| Formula | Space group | Functional | v_t (polycrystal) [km/s] | Elastic Debye temperature θ_D [K] | measured |
|---|---|---|---|---|---|
| ordered MgS₀.₂Te₀.₈ | Imm2, #44 | PBEsol | 1.882 | 201.0 | - |
| open-framework Si (Si24) | Cmcm, #63 | PBEsol | 4.638 | 551.3 | Si (Fd-3m): transverse speed of sound 5.33 km/s; Si (phase not stated): Debye temperature 645 K (low-temperature value) |
| Sr3CaSb8 | Cm | r2SCAN | 1.906 | 198.9 | - |
| Bi₃Nb₄Rh₄Sb | P4̄3m, #215 | PET-OMat-S (machine-learned potential) | 1.715 | 208.6 | - |
| RuC2 | Immm | PBEsol | 4.728 | 753.8 | - |
| As₃BeCdSbSn₂ | Cm, #8 | MACE-MPA-0 (machine-learned potential) | 1.927 | 214.2 | - |
| AlO₄W | P2₁/c, #14 | PBEsol | 3.764 | 578.4 | - |
| Ga3B2P5 | Imm2 | SevenNet-0 (machine-learned potential) | 3.025 | 395.0 | - |